DFT results

In monomer at a close-packed step on Al(100) by r²SCAN+rVV10 => d$_{NN}$(Al) at the step foot 2.94 angstrom, Hirshfeld spin moment, absolute value, at the step's foot 0.00 Bohr magnetons